Simulation summary

Crystal	Space group	Theory	Near-Fermi-level density of states (DOS, window half-width ≈ 0.2 eV) [states/eV per atom]	Average electron speed at the Fermi level [10⁵ m/s]
CuSiSr2	R3m, #160	MS-B86bl	0.670	3.434